{"formula": "Mn6Nb3TaTi2", "sg": "I4mm, no. 107", "xc": "GGA-PBEsol", "remark": "doubtful", "net magnetization [μB/atom]": 0.04}